Q: What does DFT-PBEsol give for the (010) surface of Ni3Te2Se4 in C2/m (5.5 Å film)?
A: The work function Φ is 4.92 eV.

Task: estimate the DFT (LDA) result for a cadmium dopant on a copper site (4-fold site) in Cu5O8Zn in #119 (1 out of 10) (remark: doubtful: it includes the strain energy of another functional's geometry).
Answer: substitution energy E_sub -0.81 eV

Q: What does r²SCAN+D3(BJ) give for a mercury dopant on a gallium site in GaIn3Se4 in #156 (1 out of 4)?
A: The cell parameter a is 3.989 angstrom, the lattice parameter c is 16.42 angstrom, the average of the 4 shortest interatomic distances from the doping site is 2.706 angstrom and the lattice volume change on a per-atom basis is 0.055 %.

Q: What does DD-PBE0 give for a neutral aluminum vacancy defect in AlCrF6 in #148 (periodic cell with 32 atoms) (remark: doubtful)?
A: The theoretical largest energy gap near the Fermi level is 5.783 eV, the theoretical gap between the highest occupied and lowest unoccupied levels is 5.783 eV, the total spin moment per cell is 3 μB and the maximum local spin moment is 2.871 μB.

Q: What does HISS give for the (10-10) facet of Fe3SiZr2 in #194 (thickness t = 8.5 Å)?
A: The density of states within about 0.2 eV of the Fermi energy is 0.382 states/eV per atom, the spin polarization around the Fermi energy is -8.10 % and the maximum local spin moment is 3.257 μB.

Q: What does r²SCAN+SOC give for the (100) facet of HfPV2 in #63 (thickness t = 8.3 Å)?
A: The work function Φ is 3.55 eV.

Q: What does DFT-HSE06 give for a neutral aluminum vacancy defect (site 1 of 2) in Al3C3Hf4Ta2 in #15 (periodic cell with 24 atoms)?
A: The density of states within about 0.4 eV of the Fermi energy is 0.371 states/eV per atom.

Q: What does MACE-MPA-0 (machine-learned potential) give for Cr12Ga2Sn in #87?
A: The bulk modulus is 165 GPa.

Q: What does r²SCAN+rVV10+SOC give for a bismuth dopant on a titanium site (8-fold site) in Sn3Ti5 in #193 (1 out of 20)?
A: The density of states within about 0.4 eV of the Fermi energy is 0.856 states/eV per atom.

Task: estimate the PET-OMat-S (machine-learned potential) result for Cu2NiZn3 in #123.
Answer: lowest ω_opt(Γ) (< 0 if imaginary) 87.96 cm⁻¹

Q: What does DFT-r2SCAN give for BPt2 in #70?
A: The density of states within about 0.4 eV of the Fermi energy is 0.283 states/eV per atom.

Q: What does DFT (LDA) give for the (100) facet of CuGaZr in #62 (thickness t = 9.7 Å)?
A: The work function Φ is 4.88 eV.

Q: What does DFT (LDA) give for K2SeSnTe in #11 (remark: doubtful: it includes the strain energy of another functional's geometry)?
A: The E_form is -0.81 eV per atom.

Task: estimate the DFT-HSE06 result for the (110) facet of half-Heusler AsIrTi (thickness t = 8.3 Å).
Answer: theoretical energy gap 0.50 eV

Q: What does HISS give for the (010) facet of AsCsPb in #160 (thickness t = 15.3 Å)?
A: The conduction band minimum below the vacuum level is 2.26 eV.

Q: What does DFT-HSE06 give for the (100) facet of VGe2 (vanadium digermanide) in #139 (thickness t = 6.5 Å)?
A: The work function Φ is 4.60 eV.